{"formula": "slab model of the orthorhombic Pca21 Hf0.5Zr0.5O2 (001) surface (free-standing, 6 cation layers)", "case": "polar axis c, Hf and Zr in alternate planes, 1×2 cell, with 2 × (OH⁻ added on the positive face and H⁺ added on the negative face), doped with 2 Y for Hf and 1 O vacancy per 53 Å² cell, dopants in the outermost cation layer at the polarization's positive face", "xc": "r2SCAN+rVV10", "remark": "not checked against measurements; includes a lasting rearrangement of the host", "average effective coordination number of Y": 5.8, "mean yttrium bond length ⟨d⟩ [Å]": 2.289, "average Bader charge of Y [e]": 2.25, "smallest yttrium–yttrium spacing [Å]": 3.68, "shortest Y–vacancy distance d(Y–V_O) [Å]": 1.91, "mean change in the vectors of bonds distant from the dopant sites [Å]": 0.01}
{"formula": "free-standing HfO2 slab (parent phase: tetragonal P42/nmc, orientation: (101), cation layers: 6)", "case": "indexed on a 3.6 × 3.6 × 5.2 Å cell, 1×2 cell, bare, doped with 2 Y for Hf and 1 O vacancy per 89 Å² cell, dopants in the second cation layer", "xc": "r2SCAN+rVV10", "remark": "not checked against measurements; the doped film is only metastable", "average effective coordination number of Y": 7.7, "mean yttrium bond length ⟨d⟩ [Å]": 2.334, "average Bader charge of Y [e]": 2.26, "smallest yttrium–yttrium spacing [Å]": 7.12, "shortest Y–vacancy distance d(Y–V_O) [Å]": 4.18, "mean change in the vectors of bonds distant from the dopant sites [Å]": 0.03}